* fcc Al Σ3(111)[1-10] symmetrical tilt grain boundary with Mg solute, 0.83 nm² per solute atom: GGA-PBEsol (remark: the same calculation in r2SCAN missed its lab check) min E_seg vs. substitutional solute in bulk Al (E_seg < 0: segregation favored) -0.03 eV